With DFT-r2SCAN, we obtain for an O atom (bonded to 3 Ga; to 4 Ga without the defect; 2.21 Å from the defect) at an O vacancy (charge +2; the missing O was bonded to 3 Ga and 1 Zn; nearest metals Ga at 2.1 Å, Zn at 2.3 Å, Ga at 2.4 Å, Ga at 2.4 Å and Ga at 3.1 Å) in underdense amorphous InGaZnO4 of density 5.53 g/cm³ (remark: not checked against measurements; a learned potential made the glass; without the cell's charged background, about 0.2 eV higher per unit of positive charge; with the core hole its sign may differ) an initial-state chemical shift of the O 1s binding energy from its mean in the defect-free film of 1.15 eV and an initial-state O 1s core-level binding energy shift relative to the same atom in the defect-free structure of 0.74 eV.